{"compound": "first intermediate in the aqueous cleavage of the Si-Sn bond of Si(OH)3-SnH3 (a cluster model of SiGeSn) by F⁻", "system": "3 further explicit waters, etchant at 1 mol/L, associative path; at this point: adduct", "method": "B3LYP-D4/C-PCM", "Si-Sn bond distance (bond to the leaving group) [Å]": 2.778, "d(Si–F) of the new bond [Å]": 1.712, "angle between the newly bound group and the leaving group at the reaction center [°]": 174}